Calculated properties

formula; symmetry; system; theory; ΔHf [eV/atom]; measured
monoclinic LaCuTeSe; P2₁/c; -; r2SCAN+rVV10; -1.42; -
tetragonal Fe₂RhPt₄Cu; P4mm; -; r²SCAN; -0.23; -
rhombohedral MgTi₃Ni₄; R3̄m; -; r²SCAN; -0.33; -
CuHg2BSe4; I-42m; -; r²SCAN; -0.17; -
CsLu2CuSe4; Cmcm; -; r²SCAN; -1.65; -
tetragonal FeAlSn; I4mm; -; r²SCAN; 0.17; -
monoclinic Hf₂Ti₂C₃; C2/m; -; r²SCAN; -0.96; -
Sr10Bi4O3; I4/mmm; -; r2SCAN+rVV10; -1.71; -
CaAs; P-62m; -; r2SCAN+rVV10; -1.29; -
trigonal Mg₃HfCu₈; P3m1; -; revTPSS; -0.11; -
LaPt2Ge2; P21/c; -; r²SCAN; -1.04; -
orthorhombic Sr₃Bi₂O; Pbam; NSP calculation; r²SCAN; -1.61; -
triclinic Ba₇CaGe₈O₂₄; P1; -; HSE06; -2.35; -
tetragonal NbGa₃; I4/mmm; -; r²SCAN; -0.35; -
tetragonal AgMg₂InTe₄; I4̄2m; -; PBEsol; -0.51; -
TmPd6Si4; P-6m2; -; r²SCAN; -0.80; -
triclinic Pb₂S₅; P1; -; r2SCAN+rVV10; -0.29; -
hexagonal SrMg₃Ag₂; P6/mmm; -; r2SCAN+rVV10; -0.19; -
tetragonal SrZnSbF; P4/nmm; -; r²SCAN; -1.98; -
cubic Mg₃ZnO₄; P4̄3m; -; r²SCAN; -2.53; -
hexagonal LiCuGa; P6₃/mmc; -; r²SCAN; -0.23; -
rhombohedral Mg₂SeS; R3̄m; -; r²SCAN; -1.56; -
hexagonal LiTaO₂; P6₃/mmc; -; r²SCAN; -2.59; -
rock-salt MgS; Fm-3m; -; HSE06+D3; -1.71; formation enthalpy -346 kJ/mol (298.15 K)